Computed values

Pb2Sn2HgS5 in No. 8; DFT-HSE06 (remark: without LO-TO splitting); ω_max(Γ) 345 1/cm
ScZr3Al2 in P-4m2, on the lattice of ScZr3Sn2; vdW-DF-C09; electronic DOS in a window of about ±0.2 eV centered on the Fermi energy 0.884 states/eV per atom
ordered Ba0.25Sr0.5Ca0.25O in No. 65; DFT-PBEsol; V/N 16.9 Å3/atom
Mg2Zn3CdS2Se4 in No. 1; DD-r2SCANH; calculated energy band gap 3.51 eV
TiVN in No. 129; DFT-PBEsol; formation energy from the elements -1.33 eV per atom
Na3H2At in No. 139, +2% biaxial strain in the (001) plane, other dimensions held; HISS+SOC; calculated minimum vertical band gap 4.209 eV
LuMoO4Br in No. 2, -1.6% uniaxial strain along [001]; DFT-r2SCAN; V/N 17.0 Å3/atom
Nb3MoCN2 in Imm2; PET-MAD-S 1.6 (machine-learned potential); wavenumber of the lowest-lying optical phonon at the Brillouin zone centre (negative if imaginary) 81.87 1/cm
RuPt3 in No. 221; DFT (LDA); wavenumber of the lowest-lying optical phonon at the Brillouin zone centre (negative if imaginary) 133.9 1/cm
Ti3Co2Cu in P-3m1; DFT-r2SCAN (remark: without LO-TO splitting); ω_max(Γ) 281 1/cm
ordered Mo0.5W0.5GeSi in No. 65; LAK; V/N 14.5 Å3/atom
GaPbIO6 in No. 149, -0.5% biaxial strain in the (0001) plane; DFT-PBEsol; V/N 13.8 Å3/atom